Simulation summary

With r²SCAN, we obtain for Ba4Ge2SeS7 (space group No. 1) a lowest zone-centre optic mode frequency (negative when imaginary) of 39.90 1/cm, a mean clamped-ion dielectric constant of 4.686 and a n_avg (long-wavelength limit, mean over directions) of 2.165.
With PET-OMat-S (machine-learned potential), we obtain for V6WSi (space group No. 200) a lowest zone-centre optic mode frequency (negative when imaginary) of 133.8 1/cm.
Calculations on SbS2 (space group No. 12) (-0.5% biaxial strain in the (001) plane) with PET-MAD-S 1.6+D3(BJ) (machine-learned potential) yield a lowest zone-centre optic mode frequency (negative when imaginary) of 53.64 1/cm.
Calculations on Li5AgCu4 (space group No. 65) with r²SCAN yield a lowest zone-centre optic mode frequency (negative when imaginary) of 56.75 1/cm.
With r²SCAN, we obtain for AlInAsBi (space group No. 25) (on the lattice of AlInSbBi) a lowest zone-centre optic mode frequency (negative when imaginary) of 55.47 1/cm.
With N12, we obtain for ZnGeN2 (space group No. 194) (remark: doubtful: the cell isn't fully relaxed) a lowest zone-centre optic mode frequency (negative when imaginary) of -68.15 1/cm.
Calculations on LiBa2NTe (space group No. 123) with PET-OMAD-S (machine-learned potential) yield a lowest zone-centre optic mode frequency (negative when imaginary) of 23.04 1/cm.
Calculations on Ba2SrMg2Bi4 (space group C2/m) with PET-OMAD-S (machine-learned potential) yield a lowest zone-centre optic mode frequency (negative when imaginary) of 39.81 1/cm.
With GAM, we obtain for full-Heusler Ba2AuSb a lowest zone-centre optic mode frequency (negative when imaginary) of 45.50 1/cm.
With PBEsol, we obtain for Zn2Cd4SeTe5 (space group No. 156) (+1.5% biaxial strain in the (0001) plane) a lowest zone-centre optic mode frequency (negative when imaginary) of 20.64 1/cm.
With rigid-ion Morse (force field), we obtain for K2NiF4-type Ca2SiO4 a lowest zone-centre optic mode frequency (negative when imaginary) of 184.6 1/cm.
Calculations on W (space group No. 191) with AM05 yield a lowest zone-centre optic mode frequency (negative when imaginary) of -213.9 1/cm.
Calculations on Sn5Ge4Pb3 (space group No. 156) with PBEsol yield a lowest zone-centre optic mode frequency (negative when imaginary) of 17.89 1/cm.
With r²SCAN, we obtain for TiWTaC3 (space group No. 156) a lowest zone-centre optic mode frequency (negative when imaginary) of 85.80 1/cm.
With HSE06, we obtain for Na4H2O2BrCl (space group No. 6) (-1% uniaxial strain along [010]) a lowest zone-centre optic mode frequency (negative when imaginary) of 65.65 1/cm.
With PBEsol, we obtain for AuLi4 (space group I4/mmm) a lowest zone-centre optic mode frequency (negative when imaginary) of 144.2 1/cm.
Calculations on Sr3Al2As3P (space group No. 5) (+2.4% uniaxial strain along [100]) with r²SCAN yield a lowest zone-centre optic mode frequency (negative when imaginary) of 58.79 1/cm.
Calculations on Li2CdCl2Br2 (space group No. 65) (on the lattice of Li2MgCl2Br2) with r²SCAN yield a lowest zone-centre optic mode frequency (negative when imaginary) of 69.91 1/cm, a mean clamped-ion dielectric constant of 3.375 and a n_avg (long-wavelength limit, mean over directions) of 1.837.
With PBEsol, we obtain for BaWAs3 (space group C2/m) a lowest zone-centre optic mode frequency (negative when imaginary) of 58.69 1/cm.
With PBEsol, we obtain for Gd3As2Bi (space group No. 164) a lowest zone-centre optic mode frequency (negative when imaginary) of 73.54 1/cm.
Calculations on Ca2Ni4B4ON (space group Cmmm) with r²SCAN yield a lowest zone-centre optic mode frequency (negative when imaginary) of 154.6 1/cm.
With rVV10, we obtain for YHgNS (space group R-3m) a lowest zone-centre optic mode frequency (negative when imaginary) of 10.87 1/cm.
With r2SCAN+D3(BJ)-ATM, we obtain for ordered Cs1.5Li1.5As (space group No. 166) a lowest zone-centre optic mode frequency (negative when imaginary) of 35.87 1/cm, a mean clamped-ion dielectric constant of 5.343 and a n_avg (long-wavelength limit, mean over directions) of 2.312.
With MACE-MPA-0 (machine-learned potential), we obtain for HfSnSi2CGe3 (space group No. 8) a lowest zone-centre optic mode frequency (negative when imaginary) of 38.78 1/cm.
With Hartree-Fock, we obtain for RbCd2BO3BrCl (space group R3) a lowest zone-centre optic mode frequency (negative when imaginary) of 27.60 1/cm.
Calculations on Hg3GeS4 (space group No. 1) with HSE06+D3(BJ) yield a lowest zone-centre optic mode frequency (negative when imaginary) of 32.72 1/cm.
With PBEsol, we obtain for Y2ZnGa3 (space group P3m1) a lowest zone-centre optic mode frequency (negative when imaginary) of 85.24 1/cm, a ρ_ab (phonon-limited, 300 K) of 83.66 μΩ·cm, a c-axis resistivity due to electron-phonon scattering at room temperature of 206.5 μΩ·cm, an electron-phonon interaction constant lambda of 1.463 and an electron MFP at room temperature of 2.273 nm.
With r²SCAN, we obtain for TaPt2Ag (space group I4/mmm) (on the lattice of HfPt2Ag) a lowest zone-centre optic mode frequency (negative when imaginary) of 94.87 1/cm, a ρ_ab (phonon-limited, 300 K) of 45.96 μΩ·cm, a c-axis resistivity due to electron-phonon scattering at room temperature of 46.96 μΩ·cm, an electron-phonon interaction constant lambda of 0.244 and an electron MFP at room temperature of 11.12 nm.
Calculations on Hf2NiSi2 (space group Immm) with SevenNet-0 (machine-learned potential) yield a lowest zone-centre optic mode frequency (negative when imaginary) of 80.73 1/cm.
With r²SCAN, we obtain for GaNbO4 (space group No. 12) a lowest zone-centre optic mode frequency (negative when imaginary) of 110.8 1/cm, a mean clamped-ion dielectric constant of 4.213 and a n_avg (long-wavelength limit, mean over directions) of 2.053.
Calculations on Ca6InGaO2 (space group No. 225) with PBEsol yield a lowest zone-centre optic mode frequency (negative when imaginary) of 39.18 1/cm.
With PBEsol, we obtain for AlAs (space group No. 136) a lowest zone-centre optic mode frequency (negative when imaginary) of 26.16 1/cm.